Computed values

Within r2SCAN meta-GGA, the complex of two ruthenium atoms replacing two copper atoms in cubic copper in Fm3̄m (108-site supercell) is found to have a Ru–Ru distance in the lowest-energy configuration found of 2.42 Å.